First-principles data

Within r²SCAN, Co$_{2}$Ni$_{3}$Cu in P4/mmm is found to have a mean Bader basin volume (Co) of 10.4 Å³, a mean Bader basin volume (Ni) of 10.9 Å³ and a mean Bader basin volume (Cu) of 10.8 Å³.

Y$_{2}$BiSb in R$\bar{3}$m was studied in r2SCAN+rVV10, where its mean Bader basin volume (Y) equals 17.1 Å³, its mean Bader basin volume (Bi) equals 44.1 Å³ and its mean Bader basin volume (Sb) equals 42.9 Å³.

Within r2SCAN+U, LiV$_{4}$O$_{10}$ in P1 is found to have a mean Bader basin volume (Li) of 3.4 Å³, a mean Bader basin volume (V) of 7.5 Å³ and a mean Bader basin volume (O) of 15.9 Å³.

Within r2SCAN+U, MnFe2F6 in P42/mnm is found to have a mean Bader basin volume (Mn) of 10.1 Å³, a mean Bader basin volume (Fe) of 9.9 Å³ and a mean Bader basin volume (F) of 13.9 Å³.